DFT results

Calculations on a (110) surface slab of GeSe<sub>2</sub> (germanium diselenide) (~7 Å thick, outermost Se replaced by S) with LDA yield a calculated electronic band gap of 0.0 eV.